{"compound": "Co₃Ni₂", "space_group": "C2/m", "method": "PBEsol", "net magnetic moment μ [Bohr magnetons per atom]": 1.24, "experiment": "Co0.6Ni0.4 (alloy, Fm-3m): saturation moment per atom 1.33 μB"}
{"compound": "Ba₂V₃O₉", "space_group": "P2₁", "system": "+0.5% equibiaxial strain in (001)", "method": "HSE06", "net magnetic moment μ [Bohr magnetons per atom]": 0.07}
{"compound": "pyrophanite (MnTiO₃)", "space_group": "R3̄", "method": "mBEEF", "net magnetic moment μ [Bohr magnetons per atom]": 0.00}
{"compound": "CaFe2HfO6", "space_group": "R3", "method": "MS-B86bl", "remark": "not the ground state", "net magnetic moment μ [Bohr magnetons per atom]": 1.00}
{"compound": "Co4Al3Ge", "space_group": "Pmmm", "method": "PBEsol+SOC", "net magnetic moment μ [Bohr magnetons per atom]": 0.18}
{"compound": "Mn₃Co₄Si", "space_group": "I4/mmm", "method": "HSE06", "net magnetic moment μ [Bohr magnetons per atom]": 2.15}
{"compound": "LiNi", "space_group": "R-3m", "system": "on the lattice of MgNi", "method": "vdW-DF-C09", "net magnetic moment μ [Bohr magnetons per atom]": 0.06}
{"compound": "VFe3", "space_group": "Pm-3m", "system": "+1% uniaxial strain along [111]", "method": "PBEsol", "remark": "doubtful", "net magnetic moment μ [Bohr magnetons per atom]": 0.68}
{"compound": "Sc₂Fe₂Al", "space_group": "Immm", "method": "r2SCAN", "net magnetic moment μ [Bohr magnetons per atom]": 0.59}
{"compound": "CaMgVI₆", "space_group": "P312", "system": "+2% equibiaxial strain in (0001)", "method": "HSE06+D3", "net magnetic moment μ [Bohr magnetons per atom]": 0.33}
{"compound": "FeCo3Ni2", "space_group": "P2/m", "method": "LDA", "net magnetic moment μ [Bohr magnetons per atom]": 1.40}
{"compound": "Ca₂Mn₄N₂AsP", "space_group": "Amm2", "method": "AM05", "remark": "not the ground state", "net magnetic moment μ [Bohr magnetons per atom]": 0.42}